First-principles data

Q: What does r²SCAN give for HfTiC2 [R-3m]?
A: The density of states within about 0.4 eV of the Fermi level is 0.136 states/eV per atom.

Q: What does GFN1-xTB (tight binding) give for a neutral Ge-on-Si antisite (next to 4 C) in Ge₂SiC [P3m1] (32-atom host supercell)?
A: The density of states within about 0.4 eV of the Fermi level is 0.163 states/eV per atom.